DFT-PBEsol run on TaNi6Ga (space group P4/mmm) finished: K_0 = 225 GPa
DFT-r2SCAN run on Ag2PbGeS4 (space group Ama2) finished: cell volume per atom = 22.8 Å3/atom
DFT-r2SCAN run on Pd2TlIn2 (space group P-3m1) finished: calculated band gap = 0.00 eV
DFT-r2SCAN run on Pr24Mg7Ir (space group P4/mmm) (remark: 4f levels left out) finished: calculated band gap = 0.00 eV
DFT-r2SCAN run on PdBe16Sn15As32 (space group P-4) finished: calculated band gap = 0.00 eV
DFT-r2SCAN run on NiCu4Al5 (space group C2/m) finished: enthalpy of formation = -0.31 eV/atom
DFT-PBEsol run on BaNb7O9 (space group P4/mmm) finished: magnetic moment per atom = 0.00 Bohr magnetons per atom
DFT-r2SCAN run on half-Heusler ScPdBi(100) surface (space group F-43m) finished: r2SCAN molecular adsorption energy of H2S = -0.75 eV
r2SCAN+D4 run on Ag4Ta7VF48 (space group P1) finished: cell volume per atom = 14.3 Å3/atom
r2SCAN+rVV10 run on Sc3InS (space group Pnma) finished: enthalpy of formation = -1.08 eV/atom
r2SCAN+rVV10 run on ZnTiNb2O8 (space group P2) finished: enthalpy of formation = -2.87 eV/atom
DFT-r2SCAN run on Zr3GeN(130) surface (space group Cmcm) finished: vacuum work function = 3.77 eV
DFT-r2SCAN run on chromium(VI) oxide (space group Ama2) finished: mass density = 2.82 g/cc, E_compound − E_competing phases = 38 meV atom⁻¹, cohesive energy of the solid = 4.64 eV/atom [experimental value: density 2.82 g/cm³ (single crystal, X-ray density, X-ray diffraction), cohesive energy 4.4919 eV per atom (298.15 K, atomisation enthalpy at 298 K)]
DFT-HSE06 run on ordered Mg0.25Hg0.25Cd0.5S (space group I-42m) finished: calculated direct gap E_g^dir = 2.21 eV
r2SCAN+U run on Ca3ZnNi4(SO4)8 (space group C2/m), (11-1) surface finished: surface energy = 0.61 J/m2
r2SCAN+U run on Co36O37 (space group Cm) finished: maximum atomic magnetic moment μ_max = 2.78 μ_B, magnetization = 1.46 T
the study of a defect in DD-RSH-CAM (with r2SCAN's lattice and size correction) run on 4H-zinc(II) sulfide (space group P63mc), N interstitial finished: E_C − E_D (DD-RSH-CAM) = 2.46 eV, acceptor charge transition level (CTL) of the defect above E_V in DD-RSH-CAM = 2.67 eV, DD-RSH-CAM energy separation between the deepest defect level and the nearer of the VBM and CBM = 1.66 eV
DFT-r2SCAN run on NaGdO2 (space group R-3m) finished: elongation of the Wulff shape = 1, flatness of the minimum-surface-energy crystal shape = 1.191, surface area fraction of the dominant form on the equilibrium crystal shape = 85 %, area-averaged γ of the equilibrium crystal shape (ECS) = 0.77 J/m2, formation energy E_f of 5 nm NPs = -2.832 eV/atom, sphericity (Wulff construction) = 0.83
DFT-r2SCAN run on Nd5Ni6In11(331) surface (space group Cmmm), without spin polarization finished: surface energy = 0.99 J/m2
the study of adsorption in HSE06 (starting from r2SCAN's structures) run on Pd3Ge(101) surface (space group I4/mcm), slab: large finished: HSE06 ΔE_ads(S) = -0.808 eV
DFT-PBEsol run on Sc3SnB(100) surface (space group Pm-3m) finished: surface energy = 1.46 J/m2
DFT-r2SCAN run on CaY2BeO5 (space group Pna21), (001) surface (remark: may be polar) finished: surface energy = 1.64 J/m2
DFT-HSE06 run on calcium tellurite (space group P21) finished: calculated band gap = 4.14 eV
DFT-r2SCAN run on Mn2Al5(20-21) surface (space group P63/mmc) finished: surface energy = 1.58 J/m2